{"formula": "WZr3C4", "sg": "Amm2", "xc": "DFT-PBEsol", "formation energy [eV per atom]": -0.1}
{"formula": "Eu2Cu2SiGe", "sg": "P-6m2", "xc": "DFT-HSE06", "remark": "doubtful: it relaxed to a cell whose proportions differ from the given one's by over 8%", "formation energy [eV per atom]": -0.4}
{"formula": "Ti4TaCu3", "sg": "P4/mmm", "xc": "MACE-MPA-0 (machine-learned potential)", "formation energy [eV per atom]": 0.0}
{"formula": "PtPd3", "sg": "Cmmm", "xc": "WC", "formation energy [eV per atom]": 0.0}
{"formula": "ScCu4Sn", "sg": "F-43m", "xc": "r2SCAN+SOC", "formation energy [eV per atom]": -0.2}
{"formula": "Au2CdSiSe3Te", "sg": "Cm", "xc": "DFT (LDA)", "formation energy [eV per atom]": -0.2}
{"formula": "HfZr4Zn", "sg": "P4/mmm", "xc": "DFT-PBEsol", "formation energy [eV per atom]": -0.1}
{"formula": "TiZn2", "sg": "P-62m", "xc": "SevenNet-0 (machine-learned potential)", "formation energy [eV per atom]": -0.2}
{"formula": "Ti2Al2CN", "sg": "Imm2", "xc": "MACE-MPA-0 (machine-learned potential)", "formation energy [eV per atom]": -0.6}
{"formula": "Hg3Zn2Se5", "sg": "R3m", "xc": "DFT-PBEsol", "formation energy [eV per atom]": -0.4}
{"formula": "K3NbO4", "sg": "I4/mmm", "xc": "MACE-MPA-0 (machine-learned potential)", "formation energy [eV per atom]": -1.9}
{"formula": "LiAgHgSiSe3Te", "sg": "P1", "xc": "optB88-vdW", "formation energy [eV per atom]": -0.4}
{"formula": "Hg3SSe2", "sg": "Cc", "xc": "BEEF-vdW", "formation energy [eV per atom]": -0.1}
{"formula": "NbSi", "sg": "Cmcm", "xc": "RPA@r2SCAN", "formation energy [eV per atom]": -0.5}
{"formula": "Ba3TiS4O", "sg": "R3m", "xc": "DFT-HSE06", "formation energy [eV per atom]": -2.2}
{"formula": "NbPt2Zn3", "sg": "P4/mmm", "xc": "DFT-HSE06", "formation energy [eV per atom]": -0.5}
{"formula": "CdHg3Sb4As4", "sg": "R3m", "xc": "r2SCAN-L", "remark": "doubtful: it includes the strain energy of another functional's geometry", "formation energy [eV per atom]": 0.1}
{"formula": "Ti5Sn", "sg": "Cmmm", "xc": "MACE-MPA-0 (machine-learned potential)", "formation energy [eV per atom]": -0.2}
{"formula": "Sc2AlN3", "sg": "P-3m1", "xc": "r2SCAN+rVV10", "remark": "doubtful: it includes the strain energy of another functional's geometry", "formation energy [eV per atom]": -2.0}
{"formula": "MoIrZn", "sg": "P4mm", "xc": "DFT-HSE06", "formation energy [eV per atom]": -0.2}
{"formula": "chalcopyrite CdSiAs2", "xc": "DFT-PBEsol", "formation energy [eV per atom]": -0.1, "experimental value": "formation enthalpy -74.5 kJ/mol"}
{"formula": "Zr3WSi2", "sg": "Fmm2", "xc": "TM", "formation energy [eV per atom]": -0.7}
{"formula": "Ag2CuSi", "sg": "P4/mmm", "xc": "MACE-MPA-0 (machine-learned potential)", "formation energy [eV per atom]": 0.2}
{"formula": "SnTe3", "sg": "P4/mmm", "xc": "DFT (LDA)", "formation energy [eV per atom]": -0.1}